{"formula": "regular Si-Si bond with an added S atom near the SiO₂/Si(001) interface", "case": "depth in a-SiO₂ = 0.2 Å, relative to interface 2", "xc": "r²SCAN", "remark": "one site in one model; includes a wider rearrangement of the stack; not checked against measurements", "binding energy (positive if bound) relative to a free S atom (charge 0 before and after) [eV]": 2.56, "binding energy (positive if bound) relative to a free S atom (Fermi level at the VBM of Si) [eV]": 2.56, "binding energy (positive if bound) relative to a free S atom (Fermi level at mid-gap of Si) [eV]": 2.56, "binding energy (positive if bound) relative to a free S atom (Fermi level at the CBM of Si) [eV]": 2.56}